Simulation summary

* Ag2 As1 Rb1 S4 (I4̄2m, #121): r²SCAN+rVV10 electron effective mass 0.27 m_0
* Ca1 Cs2 I6 Sr1 (Fm3̄m, #225): r²SCAN+rVV10 electron effective mass 0.58 m_0
* CsSnIO6 (P312): r2SCAN electron effective mass 0.61 m_0
* bismuth copper oxysulfide (P4/nmm, #129): r2SCAN electron effective mass 0.36 m_0
* KClO4 (Pnma): r2SCAN electron effective mass 0.61 m_0
* Ge1 K1 Te3 V1 (P2₁/m, #11): r²SCAN+rVV10 electron effective mass 6.10 m_0
* Ag1 Br12 Mn5 (C2/m, #12): r²SCAN+U+rVV10 electron effective mass 5.40 m_0
* barium bismuth niobate (Cmc2₁, #36): r2SCAN electron effective mass 0.87 m_0
* Sm4Ge3S12 (R3c): r2SCAN electron effective mass 3.30 m_0
* NaMn(SCN)₃·3H₂O (P3̄, #147): r²SCAN+rVV10 electron effective mass 17.00 m_0
* Be1 K2 Mg1 P2 (Ibam, #72): r²SCAN+rVV10 electron effective mass 0.47 m_0
* Er2 N4 Tb1 Y1 (P2/m, #10): r2SCAN electron effective mass 0.20 m_0
* F10 Pa1 Rb4 (C2/m, #12): r2SCAN electron effective mass 12.00 m_0
* Au1 Cs3 I2 (Immm, #71): r²SCAN+rVV10 electron effective mass 0.80 m_0
* Ca1 H8 Y2 (Immm, #71): r2SCAN electron effective mass 0.81 m_0
* Ca4 O5 Sr1 (C2/m, #12): r2SCAN electron effective mass 0.56 m_0